We ran r2SCAN on AgPd3S4 (space group P2/m) and found that its theoretical density is 6.31 g/cm³, its cohesive energy per atom is 3.73 eV per atom and its electronic DOS g(EF) is 0.284 per eV per atom.

When CsCu3Ge3Sc12Te12 (space group P-62m) is calculated with r2SCAN, the atomic volume is 28.4 Å³/atom.

When Ge4HfTa2Y2 (space group P41) is calculated with r2SCAN, the atomic volume is 19.2 Å³/atom.

We ran HSE06+D3 on Cs2SnTe3 (space group C2/m) and found that its computed E_gap is 1.55 eV.

We ran a learned potential, on slabs that it relaxed and DFT didn't on zinc antimonite (space group P42/mbc) and found that its weighted surface energy ⟨γ⟩ from the Wulff construction (slabs optimised with an ML potential, not with DFT) is 0.49 J/m^2, its relative area of the predominant {hkl} family on the equilibrium crystal shape (ECS), from MLIP-optimized slabs without DFT reoptimization is 54 %, its flatness of the Wulff polyhedron based on surface slabs relaxed only with a machine-learned force field is 1, its Wulff shape elongation (MLIP-relaxed slabs, no DFT relaxation) is 1.86 and its Wulff shape sphericity (MLIP-relaxed slabs, no DFT relaxation) is 0.86.

When samarium orthoaluminate perovskite is calculated with HSE06 (remark: 4f levels left out), the computed E_gap is 6.37 eV.

When Al7Na2P9Zn2 (space group Imm2) is calculated with LAK, the formation enthalpy is -0.69 eV per atom.

We ran r2SCAN on AgBa24In16P31 (space group P1) and found that its theoretical density is 4.68 g/cm³, its formation energy with respect to competing phases is 21 meV/atom and its cohesive energy per atom is 3.70 eV per atom.

When the (01-18) facet of BaS4Sc3 (space group R-3m) is calculated with r2SCAN, the γ_surf is 0.55 J/m^2.

When interstitial H in TiOsIrGa (space group F-43m) is calculated with r2SCAN (remark: may include the filling of a band), the Eb of one added H atom is -1.48 eV.

When Zr3Rh2In2 (space group I4/mmm) is calculated with PBEsol, the atomic volume is 19.4 Å³/atom.

When the (101) facet of LuNiSn (space group Pnma) is calculated with r2SCAN (remark: on (101), N next to Lu, H to Lu and Ni), the kinetic barrier to dissociation of surface-bound NH3 with the r2SCAN meta-GGA is 0.61 eV and the r2SCAN TS energy for NH3 dissociation relative to the gas-phase molecule and clean surface is -0.61 eV.